With rVV10, we obtain for CoSi2N2S2 (space group C2/m, #12) (at p = 2 GPa) a magnetization M of 0.14 μB/atom.

Calculations on Co2Mo2W (space group I4mm, #107) with r2SCAN yield a magnetization M of 0.42 μB/atom.

With PBEsol+SOC, we obtain for CdAg2Ce (space group Fm-3m, #225) a magnetization M of 0.16 μB/atom.

With PBEsol+SOC, we obtain for copper(II) metasilicate (space group Pmma, #51) (remark: not the ground state) a magnetization M of 0.20 μB/atom.

With LDA+SOC, we obtain for AlVSc2N (space group P4/mmm, #123) a magnetization M of 0.13 μB/atom.

Calculations on PdCo5 (space group P-3m1, #164) (at p = 15 GPa) with LAK yield a magnetization M of 1.60 μB/atom.

With r2SCAN, we obtain for VSrO2 (space group R-3m, #166) (remark: not the ground state) a magnetization M of 0.75 μB/atom.

Calculations on MnCo (space group P4/mmm, #123) with HSE06 yield a magnetization M of 0.97 μB/atom.

With LDA, we obtain for Zn4Co3Rh (space group P4/mmm, #123) (in the unit cell of RhPt3Zn4) a magnetization M of 0.31 μB/atom.

Calculations on RuPbTeO6 (space group P312, #149) ((0001) plane strained biaxially by -1%) with LAK yield a magnetization M of 0.22 μB/atom.

With HSE06, we obtain for MnW3 (space group Cmmm, #65) a magnetization M of 0.81 μB/atom.

Calculations on VMoS3Se (space group P3m1, #156) with PBEsol+SOC yield a magnetization M of 0.12 μB/atom.